Simulation summary

1. UCu2Ge2 [I4/mmm]: r2SCAN ΔEf -0.34 eV atom⁻¹
2. orthorhombic SiSe2 [Ibam], +1.5% biaxial strain parallel to (001): LDA (remark: doubtful: it relaxed to a cell whose proportions differ from the given one's by over 8%) calculated bandgap energy 1.41 eV; vs observed: unstrained SiSe2 (phase not stated): band gap 2.4 eV
3. Au2GaSe3 [Cc]: N12 electronic DOS in a window of about ±0.4 eV centered on the Fermi energy 0.433 states/eV per atom
4. CoGaAl [P4_2/mmc], uniaxial ε_[001] = +3%, ε⊥ = 0: TM electronic DOS in a window of about ±0.2 eV centered on the Fermi energy 0.529 states/eV per atom, elastic strain energy 13.38 meV atom⁻¹, stress along the uniaxial loading direction (positive for tension) 9.020 GPa
5. Mo2As2P [Cm]: r2SCAN volume per atom 17.0 Å^3/atom
6. Mg2InVO6 [R3]: LDA+U directional harmonic mean hole mass ⟨1/mh*⟩⁻¹ 1.248 m_0
7. In4GaAs4P [R3m]: r2SCAN (remark: doubtful: the gap is so narrow that the bands may be crossed or inverted) calculated direct gap Eg,dir 0.036 eV
8. Ge2SnO4 [C2/m]: r2SCAN volume per atom 14.3 Å^3/atom